Formula  Space group  System  Method  Remark  Result
gas-phase dissociative electron attachment e⁻ + ZnEt(tBu) → Zn(tBu)⁻ + C2H5  -  -  PBE0-D3(BJ)//ωB97X-D3(BJ)  not checked against measurements  0 K thermochemical threshold energy 1.72 eV
alpha-quartz SiO2  P3221  (Zr_Si + V_O) complex, charge +1, spin 1/2, about C1 symmetry, nucleus: Zr with 3 O at 1.89 Å, part of the defect, 3.03 Å from the atom with the most spin  HSE06  this charge is never the stable one; the isotropic part is numerically unsure by about 3 MHz; the isotropic part lacks core polarization  ⁹¹Zr isotropic hyperfine coupling constant -262 MHz
In-site-doped InP (F-43m) with 3.1×10²⁰ Sn atoms per cm³ (1.56% of that sublattice)  -  without spin-orbit coupling, r2SCAN+rVV10 cell size and shape kept as before doping, periodically spaced neutral dopants  r2SCAN  the same calculation in HSE06 missed its lab check  Burstein–Moss shift of the undoped host at the same electron concentration in the rigid-band approximation 0.893 eV; rigid-band electron optical effective mass of the undoped host at equal carrier density 0.258 m₀; unscreened plasma frequency ħω_p (rigid-band model of the undoped host, same electron density) 1.28 eV
gaseous InI  -  name: indium monoiodide  CCSD(T)//ωB97X-D3(BJ)  not checked against measurements; probably a little low, as the bonds to iodine come out too short  vertical electron affinity (VEA) 0.50 eV; first VDE of the corresponding monoanion 0.68 eV
amorphous Si3N4 with surface densities of 4.3 NH2 and 4.3 NH per nm²  -  methoxo(methyl)bis(methylcyclopentadienyl)hafnium adsorbed on a full inhibitor layer of acetylacetone (enol) (bound by Hacac + NH2* → C5H7O2* + NH3; 3.4 per nm²), supercell area of 1.16 nm²  transition-state theory on HSE06-D3(BJ)//r2SCAN+rVV10  not checked against measurements; one patch of a glass that a learned potential made; the slab has a lower form; with estimated vibrations  Arrhenius E_a for molecular desorption at 250 °C 0.72 eV; log10 of the molecular desorption rate constant in s⁻¹ at 150 °C 10.2; log10 of the molecular desorption rate constant in s⁻¹ at 250 °C 11.9; log10 of the molecular desorption rate constant in s⁻¹ at 350 °C 12.9
single Co adatom on Ru(0001) with In in a quarter of its top layer  -  -  PBEsol  the added element's arrangement is assumed  d_min(adatom–Ru) at the saddle point of the lowest-energy hopping path 2.17 angstrom; height above the topmost atom of the clean surface at the saddle point of the lowest-barrier hop 1.31 angstrom; net Bader charge at the saddle point of the lowest-energy hopping path 0.08 e; adatom local spin magnetic moment, magnitude, by Hirshfeld analysis at the saddle of the minimum-barrier hop 1.69 μB
underdense amorphous InGaZnO4 of density 4.75 g/cm³  -  metal atom (of those within 4 Å) whose 1s level changes most at an O vacancy (charge +2)  r2SCAN ΔSCF  not checked against measurements; a learned potential made the glass; without the cell's charged background, about 0.2 eV higher per unit of positive charge; some sites include a lasting rearrangement of the glass  Ga 2p BE shift vs. the defect-free film's Ga mean (average of 8 Ga sites) 0.45 eV; Ga 2p BE shift vs. the defect-free film's Ga mean (lowest of 8 Ga sites) -0.50 eV; Ga 2p binding energy minus its mean over Ga atoms in the defect-free film, highest of 8 sites where the atom in question is Ga 1.05 eV; Zn 2p BE shift vs. the defect-free film's Zn mean (average of 10 Zn sites) 0.73 eV; Zn 2p BE shift vs. the defect-free film's Zn mean (lowest of 10 Zn sites) -0.08 eV; Zn 2p binding energy minus its mean over Zn atoms in the defect-free film, highest of 10 sites where the atom in question is Zn 1.62 eV
(111)-oriented bixbyite Sc2O3 with a clean surface  -  top Sc atom (originally bonded to 5 O) carrying 1 acac (the surface has 1 H on its O atoms), cell area 1.67 nm²  r2SCAN+rVV10  a state may be metastable  Sc Bader charge 2.12 e; total Bader charge of the ligands -0.82 e; displacement of the Sc atom toward the vacuum 0.09 angstrom; smallest bond length linking the scandium atom to the surface 2.02 angstrom; number of bonds still linking the Sc atom to the surface 5
gaseous MgEt2⁺  -  doublet, cation of: diethylmagnesium  ωB97X-D3(BJ)  -  q_Hirshfeld(Mg) 0.75 e; least positive Hirshfeld charge on one ethyl ligand 0.03 e; most positive Hirshfeld charge on one ethyl ligand 0.22 e; Hirshfeld N_α − N_β for the Mg atom -0.01; lowest Hirshfeld spin population on one ethyl ligand 0.36; highest Hirshfeld spin population on one ethyl ligand 0.65
CHC on O/Mo(110) at an O precoverage of 6.2 atoms/nm²  -  A = 1.12 nm²  RPBE//rev-vdW-DF2  the same calculation in rev-vdW-DF2 missed its lab check on clean surfaces  formation energy (reference species: CH4(g), H2(g)) 2.49 eV; change in adsorbate binding energy from the clean surface (positive = weakened, negative = strengthened) 0.78 eV
(Mg, Ta)-codoped w-AlN with Mg on 16.7% and Ta on 8.33% of cation sites  -  (0001) epitaxial film, +1% biaxial strain, alloy modeled by one Al36Mg8Ta4N48 SQS, polarization reversal of 48 formula units along the lowest path found without constraints  r2SCAN+rVV10  -  V/N_cation at the transition state 22.45 Å3; c/a ratio in the transition-state geometry 1.565; calculated energy band gap (at the transition state) 2.30 eV
the first transition state in the aqueous cleavage of the Si-N bond of Si(NHSiH3)2(OH)-NHSiH3 (a cluster model of silicon nitride) by HCl  -  3 further explicit waters, etchant at 1 mol/L, its parts already together, associative path; at this point: Si-Cl forms  ωB97M-V/SMD//B3LYP-D4  -  Wiberg bond index of the Si–N bond to the leaving group 0.50; partial charge on the central Si from IAO population analysis 1.72 e; IAO partial charge of the leaving nitrogen atom -0.94 e; Wiberg bond index of the forming Si–Cl bond 0.27
amorphous In2O3  -  In atom (bonded to 5 O and 1 H; to 6 O without the defect; 2.29 Å from the defect) at an O vacancy holding two H (charge 0; as two H on metals; the missing O was bonded to 4 In; nearest metals In at 2.0 Å, In at 2.2 Å, In at 2.3 Å, In at 2.6 Å and In at 3.7 Å)  HSE06 on r2SCAN geometries  such values missed their lab check, which had only other elements; a learned potential made the glass  ¹¹⁵In NQCC (C_Q) 279 MHz
Mo5Si3  I4/mcm  randomly placed Si atoms on Mo sites, 6.2 per 100 lattice sites, or 10% of the Mo sites  r2SCAN on PBEsol geometries  -  DOS at E_F 0.56 states/(eV atom)
intermetallic WRh3  P63/mmc  after r2SCAN structural relaxation  HSE06 + Boltzmann transport with a constant mean free path  not checked against measurements  three-axis average of the transverse orbital MR at a field-mean free path product of 100 T nm 1.0 %; three-axis average of the transverse orbital MR at a field-mean free path product of 1000 T nm 34 %; three-axis-averaged longitudinal orbital magnetoresistance at Bλ = 100 T·nm 0.32 %; three-axis-averaged longitudinal orbital magnetoresistance at Bλ = 1000 T·nm 7.1 %
adsorbate-free Si(100) with buckled Si-Si dimers in a p(2×2) arrangement  -  surface Si atom (bonded to 3 Si, and to I of the adsorbate; 0.4 Å below the adsorbate-free surface's top heavy atom; one of 2 alike) beside reacted SiH2I2 (split into H2ISi (on Si) and I (on Si)), coverage 0.85 × 10¹⁴ cm⁻²  r2SCAN+rVV10  other products may be lower  smallest bonded Si–Si distance 2.36 angstrom; max. Si-Si bond distance 2.41 angstrom; r(Si_surf–I_ads) 2.49 angstrom